First-principles data

| Formula | Case | Functional | Remark | Result |
|---|---|---|---|---|
| the reaction H2* → 2 H* on Rh(211) precovered with 5.6 Cl per nm² | 1.07 nm² cell | rev-vdW-DF2 | - | d(H–H) at the saddle point for the bond being cleaved 1.15 angstrom; rigid-slab imaginary frequency at the first-order saddle point, given as a positive number 717 cm^-1; net charge on the adsorbate at the saddle point (Bader partitioning) 0.01 e; ZPE correction to the forward barrier -0.08 eV |
| reaction H2* + Cl* → HCl* + H* on Al-terminated γ-TiAl(110) precovered with 11.0 Cl per nm² | 1.37 nm² cell | rev-vdW-DF2 | the layer has a lower arrangement that the search missed; the barrier may be too high, as the path starts above the reactants' lowest state; the surface itself rearranges; the layer rearranges into a lower form than its reference; may include a further rebuilding of the surface; the layer is metastable | d(H–H) at the saddle point for the bond being cleaved 1.44 angstrom; length of the forming H-Cl bond in the transition state 1.36 angstrom; rigid-slab imaginary frequency at the first-order saddle point, given as a positive number 141 cm^-1; net charge on the adsorbate at the saddle point (Bader partitioning) -0.83 e; ZPE correction to the forward barrier 0.04 eV |